Compound  Symmetry  System  Theory  Remark  Result
(01-12) GaF3 at the fivefold site  -  ligand transfer F* + HI → I* + HF, which hands I to a top Ga atom (originally bonded to 5 F), 2.01 nm² cell  HSE06-D3(BJ)//r2SCAN+rVV10  r2SCAN+rVV10 missed its lab check on barriers; a barrierless path may exist; a lower path may exist; the saddle may be that of another motion  intrinsic activation energy (relative to the adsorbed reactant) 0.76 eV; TS energy relative to separated reactants -0.14 eV; activation energy of the reverse reaction, measured from the adsorbed products 0.02 eV
Mg at the Σ11 (332) symmetric tilt boundary about [1-10] in fcc Al  -  0.89 solute atoms per nm²  r²SCAN  this method missed its lab check  ΔE_seg of the lowest-energy segregation site vs. the most stable bulk Al site (negative = favourable) -0.25 eV
h-BN  -  C-for-N substitution, at the measured lattice, charge +1, atom: N with 3 B at 1.43 to 1.46 Å, 2.5 Å from the defect  HSE06 ΔSCF on r2SCAN geometries  such values missed their lab check  N 1s XPS chemical shift relative to the defect-free host 0.80 eV
ZrSiO4  I4_1/amd, No. 141  B-for-O substitution  r2SCAN with HSE06 band edges  the carriers may be the host's own; a charge may not be stable; the host's gap may be too narrow  (3-/2-) defect level above the top of the valence band 5.81 eV; (3-/2-) defect level below the bottom of the conduction band 0.64 eV
polar orthorhombic (Pca21) HfO2 with Y on 6.25% of the cation sites and Nb on 6.25% of the cation sites  -  (001) film at -2% biaxial strain, one quasi-random Hf28Y2Nb2O64 cell, uniform polarization reversal through the tetragonal structure  HSE06 on r2SCAN+rVV10 geometries  -  calculated VBM–CBM gap (at the transition state) 4.8 eV
bare MgO(100)  -  N atom (in a molecule with no bond to the surface; bonded to 2 C and Hf; one of 3 alike) of intact adsorbed HfCp(NMe2)3, coverage 0.71 per nm²  PBEsol ΔSCF on r2SCAN+rVV10 geometries  its lab check passed, but had no case like this  N 1s core-level binding energy (CLBE, from the surface's pre-adsorption vacuum level, aligned to one measured peak) 403.09 eV
hydroxylated m-HfO2(-111) with terminal and bridging OH coverages of 2.3 and 2.3 nm⁻²  -  O atom (in CH3O3S; bonded to S) of reacted MeSO3H (split into CH3O3S (on Hf) and H (on O)), coverage 0.76 per nm²  r2SCAN ΔSCF on r2SCAN+rVV10 geometries  not checked against measurements; other products may be lower  initial-state part of the O 1s shift (relative to O bonded to S in gaseous MeSO3H) -0.24 eV
Br/Si(100)-(2×1) (two Br per dimer, one on each atom)  -  one impact of a neutral 5 eV H atom, incident along the normal, on a line that passes 0.93 Å from Br 2.1 Å above the top and 0.70 Å from Si at the top, slab at 0 K, at the moment of the greatest force on the projectile  r2SCAN+rVV10 on r2SCAN geometries  not checked against measurements; one trajectory, not a mean  potential energy referenced to the undisturbed surface and a distant projectile 4.20 eV
gaseous BH2(NHMe)  -  name: (methylamino)borane  binary-encounter-Bethe (BEB) theory on G0W0 levels//ωB97X-D3(BJ)  not checked against measurements  electron-impact total ionization cross section (TICS) at 100 eV 7.87 Å²; electron-impact total ionization cross section (TICS) at 200 eV 6.21 Å²; electron-impact total ionization cross section (TICS) at 500 eV 3.63 Å²; electron-impact total ionization cross section (TICS) at 1000 eV 2.19 Å²
gas-phase dissociative ionization e⁻ + Pt(CO)2(py) → Pt(CO)(py) + CO⁺ + 2 e⁻  -  py: pyridine  ωB97M-V//ωB97X-D3(BJ)  not checked against measurements  thermochemical threshold E_th(0 K) 14.78 eV
gas-phase protolysis TaH3Cp2 + HCl → TaH2Cp2Cl + H2  -  -  transition-state theory with Eckart tunneling on PBE0-D3(BJ)//ωB97X-D3(BJ)  the same calculation in ωB97M-V missed its lab check on rates  log₁₀ of the second-order rate constant (cm³ molecule⁻¹ s⁻¹) in the infinite-pressure limit at 100 °C -22.4; log₁₀ of the second-order rate constant (cm³ molecule⁻¹ s⁻¹) in the infinite-pressure limit at 200 °C -20.3; log₁₀ of the second-order rate constant (cm³ molecule⁻¹ s⁻¹) in the infinite-pressure limit at 300 °C -18.9; log₁₀ of the second-order rate constant (cm³ molecule⁻¹ s⁻¹) in the infinite-pressure limit at 400 °C -17.9
short-circuited Mo(110)/wurtzite Al0.67Sc0.33N(0001)/Mo(110) capacitor  -  8 cation planes thick, ordered alloy with zigzag chains of the rarer cation, bcc Mo strained to fit the film, abrupt single-domain model, with 1 N removed and 1 O added for each outermost cation at its top interface, at the top electrode  RPBE on r2SCAN+rVV10 geometries  the same calculation in r2SCAN+rVV10 missed its lab check; includes any change in the interface's bonding  change in electron barrier height on polarisation reversal (pointing away from the electrode minus towards it) 0.10 eV